amorphous oxide of In and Zn in the atomic ratio 1:2, O atom (bonded to 3 In and 1 Zn; 3.49 Å from the defect) at interstitial H (charge -1; as a hydroxyl; nearest metals Zn at 2.2 Å, Zn at 2.2 Å, Zn at 2.6 Å, In at 2.7 Å and In at 2.9 Å); r2SCAN meta-GGA (remark: such values missed their lab check; a learned potential made the glass; it may ionize in a larger cell; metals trap two of the electrons, and in HSE06 such forms are almost never as stable as charge +1); oxygen-17 quadrupolar coupling C_Q 2.82 MHz; EFG tensor asymmetry 0.80
OH-terminated α-cristobalite SiO<sub>2</sub>(101) bearing 4.9 single Si–OH groups per square nanometer, N atom (in C4H13N2OSi; bonded to 2 C and Si; one of 2 alike) of the adsorbed product of the step O-SiH(NMe2)2* + H2O2 → O-Si(NMe2)2(OH)* + H2O (earlier: SiH(NMe2)3 binds at O-H and loses NMe2 as HNMe2), coverage 0.61 per nm²; r²SCAN ΔSCF on r²SCAN+rVV10 geometries (remark: its lab check passed, but had no case like this; the product may have lower forms); E<sub>B</sub>(N 1s) (adsorbate-free surface E<sub>vac</sub> = 0, calibrated to one experimental line) 404.28 eV
monoclinic ZrO2 (P21/c), Ge on Zr's site next to Ge on Zr's site, charge -1, spin 1/2, about C1 symmetry, nucleus: O with 1 Ge at 1.83 Å and 2 Zr at 2.11 to 2.18 Å, 1.83 Å from the atom with the most spin; HSE06 hybrid DFT (remark: this charge is never the stable one); N<sub>p</sub>↑ − N<sub>p</sub>↓ in the atom's PAW sphere 0.054 electrons
ordinary Si-Si bond in the interfacial region of SiO<sub>2</sub> on relaxed Si<sub>0.25</sub>Ge<sub>0.75</sub>(001), 1.3 Å into the Si0.25Ge0.75 from interface 2, at a site bonded to 1 Ge + 2 O + 1 Si; HSE06 hybrid DFT (remark: one site in one model; shallow levels aren't counted); stable charge state across the Si<sub>0.25</sub>Ge<sub>0.75</sub> band gap 0.00 e